DFT results

Formula & Case & Theory & Remark & Energy of molecular adsorption, with negative values meaning bound [eV] \\
\hline
hydroxylated SiO$_{2}$(101) in the α-cristobalite phase with 4.9 single (Q³) silanol sites per nm² & MoCl5 adsorbed, surface cell area 1.63 nm² & rev-vdW-DF2//r2SCAN+rVV10 & not checked against measurements; includes a surface proton's move & -0.86 \\